| crystal | case | functional | remark | result |
|---|---|---|---|---|
| hydroxyl-covered monoclinic HfO2(-111) with OH densities of 2.3 nm⁻² (terminal) and 2.3 nm⁻² (bridging) | surface O atom (bonded to 3 Hf, and to Si of the adsorbate; 1.0 Å below the adsorbate-free surface's top heavy atom) beside intact adsorbed Si2Cl6, coverage = 0.76/nm2 | HSE06 ΔSCF on r2SCAN+rVV10 geometries | its lab check passed, but had no case like this; partly dissociated, with a bond stretched by over 18%; at best metastable, as a reacted form is lower | O 1s core-level binding energy (CLBE, from the surface's pre-adsorption vacuum level, aligned to one measured peak) 536.06 eV; XPS chemical shift of O 1s from the substrate component 0.86 eV |
| OH/H-terminated Si(100)-(2×1) (one of each per dimer, all OH on the same side of the dimer row) | O atom (bonded to C and Hf; accepting an H bond from O; one of 4 alike) of intact adsorbed Hf(OMe)4, coverage = 0.85/nm2 | PBEsol ΔSCF on r2SCAN+rVV10 geometries | its lab check passed, but had no case like this | O 1s core-level binding energy (CLBE, from the surface's pre-adsorption vacuum level, aligned to one measured peak) 536.05 eV |
| pristine RuAl (110) facet | O atom (in Cl3OW; bonded to W, and to Al of the surface) of reacted WOCl4 (split into Cl3OW (on Al and Ru) and Cl (on Al and Ru)), coverage = 1.00/nm2 | PBEsol ΔSCF on r2SCAN+rVV10 geometries | its lab check passed, but had no case like this; other products may be lower | O 1s binding energy (referenced to the Fermi level, calibrated to one measured line) 530.46 eV |
| a-Al2O3 with OH coverage of 7.2 nm⁻² | surface O atom (bonded to H, and to Si of the adsorbate; donating an H bond to O; 0.1 Å below the adsorbate-free surface's top heavy atom) beside reacted SiBr4 (split into Br3HOSi (with OH from the slab, with no bond to the surface) and Br (on Al)), coverage = 0.90/nm2 | HSE06 ΔSCF on r2SCAN+rVV10 geometries | its lab check passed, but had no case like this; one small patch, and a learned potential made the glass; the surface is metastable, as it has a lower form; other products may be lower | O 1s core-level binding energy (CLBE, from the surface's pre-adsorption vacuum level, aligned to one measured peak) 537.05 eV; XPS chemical shift of O 1s from the substrate component 1.06 eV |
| gaseous tetrakis(tert-butoxo)zirconium (Zr(OtBu)4) | O atom (bonded to C and Zr; one of 4 alike), isolated molecule | HSE06 ΔSCF on r2SCAN+rVV10 geometries | its lab check passed, but lacked some of these elements | O 1s BE (vs. E_vac, one-point calibration to experiment) 536.09 eV; O 1s binding energy shift relative to O bonded to 2 H in gas-phase H2O -3.81 eV |
| adsorbate-free CoSi2(111) cut to expose an intact Si-Co-Si sandwich layer | O atom (bonded to C, and to Si of the surface) of intact adsorbed acetic acid, coverage = 0.91/nm2 | r2SCAN ΔSCF on r2SCAN+rVV10 geometries | its lab check passed, but had no case like this; at best metastable, as a reacted form is lower | O 1s binding energy (referenced to the Fermi level, calibrated to one measured line) 533.12 eV |
| clean (-111) face of ZrO2 in the monoclinic phase | surface O atom (bonded to 3 Zr, and to C of the adsorbate; 0.3 Å below the adsorbate-free surface's top heavy atom) beside intact adsorbed HCOOH, coverage = 0.75/nm2 | r2SCAN ΔSCF on r2SCAN+rVV10 geometries | its lab check passed, but had no case like this; at best metastable, as a reacted form is lower | O 1s core-level binding energy (CLBE, from the surface's pre-adsorption vacuum level, aligned to one measured peak) 536.78 eV; XPS chemical shift of O 1s from the substrate component 1.63 eV; O 1s initial-state shift vs. the substrate line 0.81 eV; relaxation contribution to the O 1s chemical shift with respect to the substrate peak 0.82 eV |
| pristine MgO (100) facet | surface O atom (bonded to H and 5 Mg; donating an H bond to Br; 0.1 Å above the adsorbate-free surface's top heavy atom) beside reacted HBr (split into Br (on Mg) and H (on O)), coverage = 0.71/nm2 | r2SCAN ΔSCF on r2SCAN+rVV10 geometries | its lab check passed, but had no case like this; other products may be lower | O 1s core-level binding energy (CLBE, from the surface's pre-adsorption vacuum level, aligned to one measured peak) 535.99 eV; XPS chemical shift of O 1s from the substrate component 2.12 eV; O 1s initial-state shift vs. the substrate line 1.80 eV; relaxation contribution to the O 1s chemical shift with respect to the substrate peak 0.32 eV |
| hydroxylated wurtzite ZnO(0001) (5.6 bridging OH/nm²) | surface O atom (bonded to 3 Zn, and to Ga of the adsorbate; level with the adsorbate-free surface's top heavy atom) beside the adsorbed product of the step O-H* + GaEt3 → O-GaEt2* + C2H6, coverage = 0.92/nm2 | HSE06 ΔSCF on r2SCAN+rVV10 geometries | its lab check passed, but had no case like this; the slab has an unscreened polarization field; the slab's own field lowers the top's lines by roughly 0.2 eV against the substrate's; the product may have lower forms | O 1s core-level binding energy (CLBE, from the surface's pre-adsorption vacuum level, aligned to one measured peak) 532.41 eV; XPS chemical shift of O 1s from the substrate component -0.71 eV |
| bare Ru(0001) slab | O atom (bonded to C, and to Ru of the surface; one of 3 alike) of intact adsorbed W(CO)6, coverage = 0.99/nm2 | RPBE ΔSCF on r2SCAN+rVV10 geometries | its lab check passed, but had no case like this; at best metastable, as a reacted form is lower | O 1s binding energy (referenced to the Fermi level, calibrated to one measured line) 530.82 eV |
| α-cristobalite SiO2(101) with 4.9 single silanols per nm² | O atom (in a molecule with no bond to the surface; bonded to 2 H; accepting 2 H bonds from O, donating an H bond to O) of intact adsorbed H2O, coverage 0.61 per nm² | PBEsol ΔSCF on r2SCAN+rVV10 geometries | its lab check passed, but had no case like this | O 1s core-level binding energy (CLBE, from the surface's pre-adsorption vacuum level, aligned to one measured peak) 539.76 eV; XPS chemical shift of O 1s from the substrate component 1.82 eV |
| bare amorphous InGaZnO4 | surface O atom (bonded to 3 Zn, and to Ga of the adsorbate; 1.6 Å below the adsorbate-free surface's top heavy atom) beside intact adsorbed GaEt3, coverage 0.86 per nm² | PBEsol ΔSCF on r2SCAN+rVV10 geometries | its lab check passed, but had no case like this; one small patch, and a learned potential made the glass; partly dissociated, with a bond stretched by over 18%; at best metastable, as a reacted form is lower | O 1s core-level binding energy (CLBE, from the surface's pre-adsorption vacuum level, aligned to one measured peak) 536.51 eV; XPS chemical shift of O 1s from the substrate component 0.43 eV |